Simulation summary

compound	space group	functional	result
Mg2Rh3O8	C2/m	r2SCAN	closest Rh–O contact distance 1.94 Å; closest Mg–O contact distance 2.00 Å
NaSbS2	C2/m	r2SCAN	per-atom electron population of the occupied Sb(5s) states 1.8; occupied Sb 5s band centre relative to the VBM -8.45 eV; per-atom electron population of the occupied Sb(5p) states 2.4; per-atom electron population of the occupied S(3p) states 4.8; occupied S 3p band centre relative to the VBM -2.61 eV